We ran mBJ on CdZnTe$_2$ (P3m1) and found that its directionally averaged hole effective mass (harmonic mean) is 0.382 m0.
We ran GLLB-SC on rock-salt NaBr (Fm-3m) and found that its directionally averaged hole effective mass (harmonic mean) is 1.210 m0.
We ran rev-vdW-DF2 on AlB3N4 (Pm) (+2% uniaxial strain along [100]) and found that its directionally averaged hole effective mass (harmonic mean) is 0.944 m0, its elastic strain energy is 3.532 meV atom⁻¹ and its longitudinal stress in uniaxial tension (+) or compression (−) is 7.765 GPa.
As measured, unstrained SiC (4H, P63mc) has a hole mass of 1 m_e (density-of-states). When 15R-SiC (R3m) (+1% biaxial strain in the (0001) plane) is calculated with GGA-PBEsol, the directionally averaged hole effective mass (harmonic mean) is 0.537 m0, the elastic strain energy is 3.763 meV atom⁻¹ and the average in-plane normal stress (+ tensile, − compressive) is 5.728 GPa.
We ran GGA-PBE on In$_4$GaAl$_2$P$_7$ (R3m) (-1% uniaxial strain along [0001]) and found that its directionally averaged hole effective mass (harmonic mean) is 0.238 m0.
We ran LDA on BaSrHfZrO$_6$ (P2/m) (at 8 GPa) and found that its directionally averaged hole effective mass (harmonic mean) is 1.191 m0.
We ran r²SCAN on Sr$_2$ZrSnO$_6$ (P4/mmm) (remark: doubtful) and found that its directionally averaged hole effective mass (harmonic mean) is 1.194 m0.
Experiment gives unstrained TiO2 (anatase, I41/amd) a hole mass of 0.8 m_e (298 K). We ran GFN1-xTB (tight binding) on TiO2 (P3121) (+1% uniaxial strain along [11-20]) (remark: doubtful) and found that its directionally averaged hole effective mass (harmonic mean) is 2.614 m0.
We ran GGA-PBE on ZrSn$_2$HfO$_8$ (I$\bar{4}$) (remark: doubtful) and found that its directionally averaged hole effective mass (harmonic mean) is 2.250 m0.
When LaScNb2O8 (I-4) (+3% uniaxial strain along [001]) is calculated with GGA-PBE (remark: doubtful), the directionally averaged hole effective mass (harmonic mean) is 1.677 m0.
We ran PBE+U on Ta$_3$VO$_{10}$ (Pm) (on the lattice of Ta3NbO10) and found that its directionally averaged hole effective mass (harmonic mean) is 2.801 m0.
When AlBN$_2$ (P$\bar{3}$m1) (at 1.5 GPa) is calculated with PBEsol+D3, the directionally averaged hole effective mass (harmonic mean) is 2.347 m0.
When CaCo$_2$S$_4$ (Fd$\bar{3}$m) is calculated with WC (remark: doubtful), the directionally averaged hole effective mass (harmonic mean) is 1.659 m0.
When Cd4 S1 Se1 Te2 (Pm) (at 1 gigapascals) is calculated with PW91 (remark: doubtful), the directionally averaged hole effective mass (harmonic mean) is 0.453 m0.
When MgZn$_5$O$_6$ (Cm) (-2.25% biaxial strain in the (001) plane, other dimensions held) is calculated with GGA-PBE, the directionally averaged hole effective mass (harmonic mean) is 0.620 m0 and the average in-plane normal stress (+ tensile, − compressive) is -6.875 GPa.
When Mg2TiSiO6 (R3) (-3% uniaxial strain along [1-100], other dimensions held) is calculated with RPBE, the directionally averaged hole effective mass (harmonic mean) is 1.624 m0, the elastic strain energy is 9.894 meV atom⁻¹ and the longitudinal stress in uniaxial tension (+) or compression (−) is -10.75 GPa.
We ran GGA-PBEsol on Th$_2$N$_2$Te (I4/mmm) and found that its directionally averaged hole effective mass (harmonic mean) is 0.336 m0.
When Sn$_2$Pb$_2$SSe$_3$ (Pm) is calculated with rev-vdW-DF2, the directionally averaged hole effective mass (harmonic mean) is 0.350 m0.
We ran GGA-PBEsol on Ga$_5$Al$_3$P$_4$As$_4$ (R3m) (+2% biaxial strain in the (10-10) plane, other dimensions held) and found that its directionally averaged hole effective mass (harmonic mean) is 0.176 m0, its elastic strain energy is 9.371 meV atom⁻¹ and its average in-plane normal stress (+ tensile, − compressive) is 3.463 GPa.
When beta-ZrNCl (-3% biaxial strain in the (0001) plane) is calculated with LDA, the directionally averaged hole effective mass (harmonic mean) is 0.739 m0, the elastic strain energy is 26.27 meV atom⁻¹ and the average in-plane normal stress (+ tensile, − compressive) is -8.825 GPa.
When TaNbO$_5$ (Pmc2$_1$) (+3% biaxial strain in the (010) plane, other dimensions held) is calculated with r²SCAN (remark: doubtful), the directionally averaged hole effective mass (harmonic mean) is 4.934 m0.
We ran PBEsol+U+D3(BJ) on Ag$_3$Cu$_5$O$_4$ (C2) and found that its directionally averaged hole effective mass (harmonic mean) is 0.542 m0.
When half-Heusler ZrCoBi is calculated with WC, the directionally averaged hole effective mass (harmonic mean) is 1.204 m0.
When Sc$_2$BiAlO$_6$ (R3) is calculated with GGA-PBEsol, the directionally averaged hole effective mass (harmonic mean) is 1.769 m0.